Computed values

| formula | space group | functional | density [g cm⁻³] | energy above the convex hull of competing phases [meV per atom] | cohesive energy [eV per atom] |
|---|---|---|---|---|---|
| Ag₄Hg₄V₃O₁₂(AsO₄) | C2 | DFT-r2SCAN | 7.04 | 2 | 4.01 |
| LaMgAl₃C₂N₂ | C2/m | DFT-r2SCAN | 4.33 | 65 | 5.40 |